Formula	Space group	System	Functional	Atomic volume [Å3/atom]
Cs2Au2TeSe	Amm2	1 + 1 superlattice	r2SCAN meta-GGA	40.1
TiNb2Mo3	Cmmm	-	r2SCAN meta-GGA	16.4